First-principles data

GFN1-xTB (tight binding) predicts that BeTe (beryllium telluride) in #216 (-0.5% [001] uniaxial strain) has an energy difference ΔE with respect to the unstrained lattice of 0.172 meV atom⁻¹ and a longitudinal stress in uniaxial tension (+) or compression (−) of -0.523 GPa.
BEEF-vdW gives wurtzite magnesium selenide in #186 (+0.75% biaxial strain parallel to (11-20)) an energy difference ΔE with respect to the unstrained lattice of 0.658 meV atom⁻¹ and an average in-plane normal stress (+ tensile, − compressive) of 0.535 GPa.